Calculated properties

At the PW91 level, MgZn3O4 (Cm, No. 8) (+4.5% equibiaxial strain in (001), other strain components zero) shows an electron band mass of 0.18 m₀.